Calculated properties

crystal & symmetry & theory & result \\
\hline
CeCr(BO3)2 & R-3 & HSE06 & calculated minimum direct band gap 3.68 eV \\
BiFeO3 & R-3c & r2SCAN+U & Fe–O nearest-neighbor distance 2.01 Å; Bi–O nearest-neighbor distance 2.32 Å \\
orthorhombic zirconium rhodium germanide (Zr3Rh4Ge4) & #71 & r2SCAN & Im ε_inter at ħω = 0.5 eV 42; Im ε_inter at ħω = 0.75 eV 24; Im ε_inter at ħω = 1 eV 19; Im ε_inter at ħω = 1.25 eV 28; Im ε_inter at ħω = 1.5 eV 28; Im ε_inter at ħω = 2 eV 24 \\
orthorhombic intermetallic NbV2Ga3 & #65 & r2SCAN & average Bader volume of Nb 16.1 Å3; average Bader volume of V 11.9 Å3; average Bader volume of Ga 16.5 Å3 \\
trigonal intermetallic Sr2Ag6Zn & #164 & r2SCAN & Vzz at the Sr nucleus 0.16 ×10²¹ V/m²; strontium electric field gradient (EFG) asymmetry parameter 0.00; Sr quadrupolar coupling magnitude 1.16 MHz; highest Sr NQR frequency 0.193 MHz; Vzz at the Ag nucleus -5.97 ×10²¹ V/m²; silver electric field gradient (EFG) asymmetry parameter 0.95 \\
tetragonal titanium nickel arsenide (Ti2Ni9As) & #123 & r2SCAN & 3d orbital population per Ti atom (occupied states) 2.9; centroid of the occupied Ti 3d PDOS (EF = 0) -3.05 eV; 3d orbital population per Ni atom (occupied states) 8.9; centroid of the occupied Ni 3d PDOS (EF = 0) -2.31 eV; 4s orbital population per As atom (occupied states) 1.7; centroid of the occupied As 4s PDOS (EF = 0) -12.78 eV \\
monoclinic SnGe2Se3 & #11 & r2SCAN+rVV10 shifted to the HSE06 gap & long-wavelength refractive index 3.90; optical dielectric constant 15.2; refractive index n (λ = 589 nm) 5.17; static electronic birefringence 0.261; birefringence at 589 nm 1.091; absorption threshold for vertical transitions at α = 1 μm⁻¹ 1.21 eV \\
monoclinic intermetallic Rb6InBi3 & #11 & r2SCAN+rVV10 & In–Bi nearest-neighbor distance 2.82 Å; distance between nearest rubidium atoms 3.63 Å; Rb–Bi nearest-neighbor distance 3.65 Å; Rb–In nearest-neighbor distance 3.84 Å \\